crystal  space group  system  functional  remark  result
α-quartz silicon dioxide  P3221  substitutional S on the O site next to substitutional Al on the Si site, charge +2, spin 1/2, about C1 symmetry, nucleus: O with 2 Si at 1.59 to 1.64 Å, 3.05 Å from the atom with the most spin  r²SCAN on HSE06 geometries  in a test radical the isotropic part was over 25% off the all-electron value  a_iso(¹⁷O) -8.71 MHz; uniaxial hyperfine constant b of the oxygen-17 nucleus (A∥ = a + 2b) -2.38 MHz
HfZrO4  Pc  Mg on Hf's site next to W on Hf's site, polar orthorhombic phase, Hf and Zr in alternate (001) planes, charge +1, spin 1/2, about C1 symmetry, nucleus: O with 1 Mg at 2.10 Å, 1 Hf at 2.28 Å and 1 Zr at 2.28 Å, with the most spin  HSE06 hybrid DFT  -  a_iso(¹⁷O) -48.3 MHz; uniaxial hyperfine constant b of the oxygen-17 nucleus (A∥ = a + 2b) -129 MHz; ¹⁷O quadrupolar coupling constant CQ -14.9 MHz; electric field gradient asymmetry parameter 0.03; Voronoi spin population of the atom 0.877 electrons; s contribution to the site's PAW-sphere spin magnetisation 0.012 electrons
alpha-Al2O3  R-3c  Hg on Al's site, charge 0, spin 1/2, about C1 symmetry, nucleus: O with 3 Al at 1.82 to 1.94 Å and 1 Hg at 2.08 Å, 3.0 Å from the atom with the most spin  HSE06 hybrid DFT  -  a_iso(¹⁷O) -12.0 MHz; uniaxial hyperfine constant b of the oxygen-17 nucleus (A∥ = a + 2b) -15.8 MHz; Voronoi spin population of the atom 0.085 electrons; s contribution to the site's PAW-sphere spin magnetisation 0.002 electrons; Np↑ − Np↓ in the atom's PAW sphere 0.078 electrons
hafnon (hafnium orthosilicate)  -  antisite Si on the Hf sublattice next to substitutional Al on the Si site, charge -2, spin 1/2, about C1 symmetry, nucleus: O with 2 Si at 1.65 to 1.76 Å and 1 Hf at 2.35 Å, 1.76 Å from the atom with the most spin  r²SCAN on HSE06 geometries  in a test radical the isotropic part was over 25% off the all-electron value  a_iso(¹⁷O) -87.3 MHz; uniaxial hyperfine constant b of the oxygen-17 nucleus (A∥ = a + 2b) -7.59 MHz
rutile SnO2  P42/mnm  Mn on Sn's site, charge +1, spin 2, about C2v symmetry, nucleus: O with 1 Mn at 1.92 Å and 2 Sn at 2.09 to 2.11 Å, 1.92 Å from the atom with the most spin, mean of 4 alike  r²SCAN on HSE06 geometries  in a test radical the isotropic part was over 25% off the all-electron value  a_iso(¹⁷O) -2.96 MHz; uniaxial hyperfine constant b of the oxygen-17 nucleus (A∥ = a + 2b) -4.47 MHz
monoclinic HfO2  P21/c  Si on Hf's site next to interstitial Cu, charge +2, spin 1/2, about C1 symmetry, nucleus: O with 1 Si at 1.84 Å, 1 Cu at 1.91 Å and 2 Hf at 2.40 to 2.42 Å, 1.91 Å from the atom with the most spin  DD-PBE0 on HSE06 geometries  -  a_iso(¹⁷O) -30.7 MHz; uniaxial hyperfine constant b of the oxygen-17 nucleus (A∥ = a + 2b) -18.3 MHz; ¹⁷O quadrupolar coupling constant CQ 5.01 MHz; Voronoi spin population of the atom 0.099 electrons
baddeleyite (zirconium oxide)  -  substitutional N on the O site next to substitutional Cl on the O site, charge -1, spin 1/2, on the O site with 4 Zr at a mean 2.21 Å and the O site with 3 Zr at a mean 2.09 Å, about C1 symmetry, nucleus: O with 4 Zr at 2.15 to 2.28 Å, 3.75 Å from the atom with the most spin  DD-PBE0 on HSE06 geometries  -  a_iso(¹⁷O) -0.62 MHz; uniaxial hyperfine constant b of the oxygen-17 nucleus (A∥ = a + 2b) -2.46 MHz; Voronoi spin population of the atom 0.024 electrons
β-gallia  -  substitutional Li on the Ga site, charge -1, spin 1/2, on the Ga site with 4 O at a mean 1.84 Å, about Cs symmetry, nucleus: O with 2 Ga at 1.78 to 1.84 Å and 1 Li at 1.83 Å, 2.94 Å from the atom with the most spin, mean of 2 alike  r²SCAN on HSE06 geometries  in a test radical the isotropic part was over 25% off the all-electron value  a_iso(¹⁷O) -7.09 MHz; uniaxial hyperfine constant b of the oxygen-17 nucleus (A∥ = a + 2b) -8.22 MHz
cubic yttrium(III) oxide  Ia-3  O self-interstitial next to substitutional Al on the Y site, charge +1, spin 1/2, on the Y site with 6 O at a mean 2.28 Å, about C1 symmetry, nucleus: O with 1 O at 1.44 Å and 3 Y at 2.24 to 2.37 Å, 3.42 Å from the atom with the most spin  PBEsol on HSE06 geometries  this charge is never the stable one  a_iso(¹⁷O) -2.78 MHz; uniaxial hyperfine constant b of the oxygen-17 nucleus (A∥ = a + 2b) -15.6 MHz; ¹⁷O quadrupolar coupling constant CQ -16.6 MHz; Voronoi spin population of the atom 0.088 electrons
cubic MgO (magnesia)  Fm-3m  substitutional vanadium on the Mg site, charge +2, spin 1/2, about D4h symmetry, nucleus: O with 1 V at 1.90 Å and 5 Mg at 2.16 to 2.37 Å, 1.9 Å from the atom with the most spin, mean of 2 alike  PBEsol on HSE06 geometries  -  a_iso(¹⁷O) 1.57 MHz; uniaxial hyperfine constant b of the oxygen-17 nucleus (A∥ = a + 2b) -0.74 MHz; ¹⁷O quadrupolar coupling constant CQ -0.77 MHz; Voronoi spin population of the atom -0.021 electrons
alpha-quartz germanium oxide  P3121  H interstitial next to substitutional N on the O site, charge +1, spin 1/2, about C1 symmetry, nucleus: O with 2 Ge at 1.74 to 1.75 Å, 3.28 Å from the atom with the most spin  PBEsol on HSE06 geometries  -  a_iso(¹⁷O) -1.56 MHz; uniaxial hyperfine constant b of the oxygen-17 nucleus (A∥ = a + 2b) -1.83 MHz; ¹⁷O quadrupolar coupling constant CQ -7.15 MHz; Voronoi spin population of the atom 0.010 electrons
rutile titania  -  substitutional F on the O site next to substitutional F on the O site, charge +1, spin 1/2, about C1 symmetry, nucleus: O with 3 Ti at 1.88 to 2.03 Å, 2.03 Å from the atom with the most spin  r²SCAN on HSE06 geometries  this charge is never the stable one; in a test radical the isotropic part was over 25% off the all-electron value  a_iso(¹⁷O) 3.73 MHz; uniaxial hyperfine constant b of the oxygen-17 nucleus (A∥ = a + 2b) -1.89 MHz
wurtzite aluminum nitride  -  substitutional O on the N site next to substitutional Ge on the Al site, charge -1, spin 1/2, about C1 symmetry, nucleus: O with 3 Al at 1.77 to 1.84 Å, part of the defect, 2.59 Å from the atom with the most spin  DD-PBE0 on HSE06 geometries  this charge is never the stable one  a_iso(¹⁷O) 3.49 MHz; uniaxial hyperfine constant b of the oxygen-17 nucleus (A∥ = a + 2b) -3.66 MHz; ¹⁷O quadrupolar coupling constant CQ 4.01 MHz; Voronoi spin population of the atom 0.024 electrons